Computed values

1. sodium lutetium sulfide (space group R3̄m), gap: HSE06, wavelength: 450, thickness: 500: an independent-particle absorption spectrum (r²SCAN+rVV10, shifted to HSE06's gap) calculated blueshift of the optical absorption onset from the electronic band gap 1.08 eV, variation of the optical absorption onset with polarisation 0.03 eV, abs. coeff. (450 nm) 0.00 per μm, theoretical maximum solar cell efficiency for a film 500 nm thick 0.0 %, refractive index at 450 nm 2.41, optical birefringence at 450 nm 0.163
2. ZrIBr (space group P2₁/m), gap: HSE06, wavelength: 589, thickness: 500: an independent-particle absorption spectrum (r²SCAN+rVV10, shifted to HSE06's gap) calculated blueshift of the optical absorption onset from the electronic band gap 0.15 eV, variation of the optical absorption onset with polarisation 0.29 eV, abs. coeff. (589 nm) 12.73 per μm, theoretical maximum solar cell efficiency for a film 500 nm thick 18.7 %, refractive index at 589 nm 3.19, optical birefringence at 589 nm 1.094
3. ZrNCl (space group R-3m), gap: HSE06, wavelength: 589, thickness: 500: an independent-particle absorption spectrum (r²SCAN+rVV10, shifted to HSE06's gap) calculated blueshift of the optical absorption onset from the electronic band gap 1.09 eV, refractive index at 589 nm 2.39, optical birefringence at 589 nm 0.143
4. magnesium manganite (space group I4₁/amd), gap: HSE06, wavelength: 589, thickness: 500: an independent-particle absorption spectrum (r²SCAN+U, shifted to HSE06's gap) calculated blueshift of the optical absorption onset from the electronic band gap 0.09 eV, variation of the optical absorption onset with polarisation 0.17 eV, abs. coeff. (589 nm) 0.00 per μm, theoretical maximum solar cell efficiency for a film 500 nm thick 2.5 %, refractive index at 589 nm 2.08, optical birefringence at 589 nm 0.309
5. CdSeO3 (space group Pnma), gap: HSE06, wavelength: 589, thickness: 500: an independent-particle absorption spectrum (r²SCAN, shifted to HSE06's gap) calculated blueshift of the optical absorption onset from the electronic band gap 0.53 eV, variation of the optical absorption onset with polarisation 0.09 eV, abs. coeff. (589 nm) 0.00 per μm, theoretical maximum solar cell efficiency for a film 500 nm thick 0.0 %, refractive index at 589 nm 2.01, optical birefringence at 589 nm 0.136
6. germanium diphosphide (space group Pbam), gap: G0W0, wavelength: 589, thickness: 500: an independent-particle absorption spectrum (r²SCAN, shifted to G0W0's gap) calculated blueshift of the optical absorption onset from the electronic band gap 0.30 eV, refractive index at 589 nm 3.26, optical birefringence at 589 nm 0.174
7. BaIn2Se4 (space group P4/nbm), gap: HSE06, wavelength: 589, thickness: 500: an independent-particle absorption spectrum (r²SCAN, shifted to HSE06's gap) calculated blueshift of the optical absorption onset from the electronic band gap 0.39 eV, variation of the optical absorption onset with polarisation 0.16 eV, abs. coeff. (589 nm) 0.00 per μm, theoretical maximum solar cell efficiency for a film 500 nm thick 5.1 %, refractive index at 589 nm 2.56, optical birefringence at 589 nm 0.211
8. LuLiBr₂Cl₂ (space group P2/c), gap: HSE06, wavelength: 589, thickness: 500: an independent-particle absorption spectrum (r²SCAN+rVV10, shifted to HSE06's gap) calculated blueshift of the optical absorption onset from the electronic band gap 0.21 eV, variation of the optical absorption onset with polarisation 0.27 eV, abs. coeff. (589 nm) 0.00 per μm, theoretical maximum solar cell efficiency for a film 500 nm thick 0.0 %, refractive index at 589 nm 1.87, optical birefringence at 589 nm 0.068
9. KPd3Br7 (space group R3), gap: HSE06, wavelength: 589, thickness: 500: an independent-particle absorption spectrum (r²SCAN+rVV10, shifted to HSE06's gap) calculated blueshift of the optical absorption onset from the electronic band gap 0.10 eV, variation of the optical absorption onset with polarisation 0.01 eV, abs. coeff. (589 nm) 0.00 per μm, theoretical maximum solar cell efficiency for a film 500 nm thick 18.5 %, refractive index at 589 nm 3.30, optical birefringence at 589 nm 0.529
10. TiBa₂Si₂O₈ (space group P4bm), gap: G0W0, wavelength: 589, thickness: 500: an independent-particle absorption spectrum (r²SCAN, shifted to G0W0's gap) calculated blueshift of the optical absorption onset from the electronic band gap 0.07 eV, refractive index at 589 nm 1.71, optical birefringence at 589 nm 0.051 [experiment: refractive index 1.775 (fresnoite), size of the birefringence 0.01 (fresnoite, single crystal, at 589 nm, synthetic)]
11. SnSc₂Rb₂Se₅ (space group P2₁/m), gap: HSE06, wavelength: 589, thickness: 500: an independent-particle absorption spectrum (r²SCAN+rVV10, shifted to HSE06's gap) calculated blueshift of the optical absorption onset from the electronic band gap 0.04 eV, variation of the optical absorption onset with polarisation 0.69 eV, abs. coeff. (589 nm) 4.88 per μm, theoretical maximum solar cell efficiency for a film 500 nm thick 27.8 %, refractive index at 589 nm 3.08, optical birefringence at 589 nm 1.242
12. Mo₂MnO₄ (space group R3̄m), gap: HSE06, wavelength: 589, thickness: 500: an independent-particle absorption spectrum (r²SCAN+U, shifted to HSE06's gap) calculated blueshift of the optical absorption onset from the electronic band gap 0.55 eV, refractive index at 589 nm 2.34, optical birefringence at 589 nm 0.060
13. LaRhO3 (space group Pnma), gap: HSE06, wavelength: 589, thickness: 500: an independent-particle absorption spectrum (r²SCAN, shifted to HSE06's gap) calculated blueshift of the optical absorption onset from the electronic band gap 0.20 eV, refractive index at 589 nm 3.13, optical birefringence at 589 nm 0.125
14. calcium carbonate (space group P3₂21), gap: HSE06, wavelength: 589, thickness: 500: an independent-particle absorption spectrum (r²SCAN, shifted to HSE06's gap) calculated blueshift of the optical absorption onset from the electronic band gap 0.05 eV, variation of the optical absorption onset with polarisation 0.02 eV, abs. coeff. (589 nm) 0.00 per μm, theoretical maximum solar cell efficiency for a film 500 nm thick 0.0 %, refractive index at 589 nm 1.65, optical birefringence at 589 nm 0.123 [experiment: CaCO3 (calcite): refractive index 1.658 (at 589 nm, one index of a birefringent crystal); CaCO3 (calcite, R-3c): size of the birefringence 0.17 (visible)]
15. pyrargyrite Ag3SbS3 (space group R3c), gap: HSE06, wavelength: 589, thickness: 500: an independent-particle absorption spectrum (r²SCAN+rVV10, shifted to HSE06's gap) calculated blueshift of the optical absorption onset from the electronic band gap 0.94 eV, variation of the optical absorption onset with polarisation 0.22 eV, abs. coeff. (589 nm) 0.00 per μm, theoretical maximum solar cell efficiency for a film 500 nm thick 9.2 %, refractive index at 589 nm 3.27, optical birefringence at 589 nm 0.213 [experiment: refractive index 3.1 (pyrargyrite, at 589 nm), size of the birefringence 0.2 (pyrargyrite, single crystal, at 589 nm)]
16. CdHg₄Pb₂F₁₀ (space group I4/mmm), gap: HSE06, wavelength: 589, thickness: 500: an independent-particle absorption spectrum (r²SCAN, shifted to HSE06's gap) calculated blueshift of the optical absorption onset from the electronic band gap 0.95 eV, refractive index at 589 nm 2.02, optical birefringence at 589 nm 0.292